| Formula | Space group | System | Theory | Result | experimental value |
|---|---|---|---|---|---|
| trigonal Cd5Hg3S8 | #156 | -3% biaxial strain in the (0001) plane, other dimensions held | hybrid DFT (HSE06) | theoretical smallest direct gap 1.296 eV; energy relative to the unstrained cell 20.71 meV/atom; mean in-plane stress, positive in tension -4.553 GPa | - |
| tetragonal InF | #139 | - | v2-sregTM | theoretical smallest direct gap 1.744 eV | - |
| BaCu2S2 | I41/amd | -3% biaxial strain in the (001) plane | HSE03 | theoretical smallest direct gap 2.446 eV | unstrained BaCu2S2 (α, Pnma): band gap 2.3 eV |
| orthorhombic B3PAsSb | #44 | - | B1WC | theoretical smallest direct gap 1.370 eV | - |